FeCo2Ni2 (space group R3m) | DFT (PBEsol) | bulk modulus: 208 GPa
Ti4RhAg (space group P4/mmm) | SevenNet-0 (machine-learned potential) | bulk modulus: 131 GPa
AgCuAl2S4 (space group I-42m) | PET-MAD-S 1.6+D3(BJ) (machine-learned potential) | bulk modulus: 79 GPa
Sr6Hg4Sn3Ge (space group C2) | PET-MAD-S 1.6 (machine-learned potential) | bulk modulus: 35 GPa
HfPt7 (space group I4/mmm) | DFT (PBEsol) | bulk modulus: 267 GPa
HfTiNbN3 (space group P3m1) | SevenNet-0 (machine-learned potential) | bulk modulus: 281 GPa
Fe4NiPt3 (space group I4/mmm) | MACE-MPA-0 (machine-learned potential) | bulk modulus: 202 GPa
Sc4CN (space group C2/m) | DFT (PBEsol) | bulk modulus: 97 GPa
Ca2AuGa (space group Fm-3m) | MACE-MPA-0 (machine-learned potential) | bulk modulus: 40 GPa
Zr2Ru2IrRh3 (space group Fmmm) | MACE-MPA-0 (machine-learned potential) | bulk modulus: 219 GPa
Mn2Hf3S8 (space group C2/m) | PET-OMat-S (machine-learned potential) | bulk modulus: 56 GPa
IrRh5Sn8 (space group P-1) | SevenNet-0 (machine-learned potential) | bulk modulus: 119 GPa
Fe4As4SbP3 (space group Cm) | PET-OMat-S (machine-learned potential) | bulk modulus: 144 GPa
BaSr4Ca (space group Amm2) | hybrid DFT (HSE06) | bulk modulus: 11 GPa
LaBiTe (space group Pnma) | DFT (PBEsol) | bulk modulus: 56 GPa
FrAgSnCl2F4 (space group C2) | HISS | bulk modulus: 15 GPa